DFT results

* Mn2AlZn (P4/mmm, tetragonal): LDA formation energy from the elements 0.01 eV atom⁻¹
* CoRh (P4/nmm, tetragonal): PBEsol formation energy from the elements 0.06 eV atom⁻¹
* Sc4AgNi2Hg (R-3m): PET-OMat-S (machine-learned potential) formation energy from the elements -0.36 eV atom⁻¹
* K3RhO4 (I4/mmm, tetragonal): HSE06 (remark: doubtful: it includes the strain energy of another functional's geometry) formation energy from the elements -1.05 eV atom⁻¹